[r²SCAN+SOC] Mg3CuGa2Al3 (P-62m, hexagonal): density of states within about 0.2 eV of the Fermi level = 0.285 states/eV per atom
[DFT-PBEsol] Y4FeRuNi2 (I4/mmm, tetragonal), (110) plane strained biaxially by -0.75%: lowest optical phonon at the zone centre (negative if imaginary) = 86.65 cm⁻¹
[r²SCAN+rVV10] Ti3Si (Cmcm, orthorhombic): formation energy = -0.51 eV per atom
[DFT-r2SCAN] CaCu2In (Fm-3m, cubic): formation energy = -0.14 eV per atom